crystal & system & functional & remark & result \\
\hline
MoO2Cl2 adsorbed on the clean anatase TiO2(001) surface & adsorbed without dissociation, 0.78/nm² & HSE06-D3//r2SCAN+rVV10 & not checked against measurements; partly dissociated, with a bond stretched by over 18%; the real surface's reconstruction is left out; the surface is metastable, as it has a lower form; a bond of the surface opens & adsorption energy E_ads (negative = exothermic) -3.79 eV \\
hydroxylated hexagonal La2O3(0001) (10.0 OH nm⁻²) & reaction O-Zr(NEtMe)3* + H2O → O-Zr(NEtMe)2(OH)* + HNEtMe (co-reactant's ligand exchange; following O-H* + Zr(NEtMe)4 → O-Zr(NEtMe)3* + HNEtMe; the grafted Zr is bonded to one O and one OH of the surface), 1.20 nm² surface cell & HSE06-D3(BJ)//r2SCAN+rVV10 & r2SCAN+rVV10 missed its lab check on barriers; a higher saddle may lie on the way; the barrier may be largely the molecule's release from another site; the saddle covers only a later part of the step; the saddle covers only part of the step & Ea,rev (from adsorbed products) 0.69 eV \\
vacant Al site near the interface of SiO2 on both polar faces of Al0.25Ga0.75N & 5.8 Å deep in Al0.25Ga0.75N, measured from interface 1 (metal-polar (0001) face of Al0.25Ga0.75N against SiO2), 4 N neighbours & r2SCAN & one site in one model; not converged with the cell's size; an unsure charge correction; the same calculation in HSE06 missed its lab check & thermodynamic charge-state transition energy (-2/-3) from the valence band top of Al0.25Ga0.75N 1.80 eV \\
cubic rocksalt (B1) Zn0.67Mg0.33O doped with indium on 4.17% of the cation sites, charge-balanced by vacancies on 2.08% of the cation sites & cell and ions relaxed to zero stress, single Zn29Mg16In2O48 SQS cell & HSE06 on r2SCAN+rVV10 geometries & this method missed its lab check & calculated bandgap (counting any defect levels) 3.40 eV \\